Simulation summary

MgCd2HgTe4 [Amm2] by r²SCAN -> formation enthalpy -0.6 eV/atom
BaSr₅S₂Se₄ [Cm] by HSE -> formation enthalpy -2.3 eV/atom